Computed values

r²SCAN gives the point defect N(i) in CuAu-ordered Ga0.5Al0.5As in #115 (an ordered alloy) a d_min(N–As), q = +1 of 1.80 angstrom, a d_min(N–Al), q = 0 of 1.83 angstrom and a d_min(N–Al), q = -1 of 1.79 angstrom.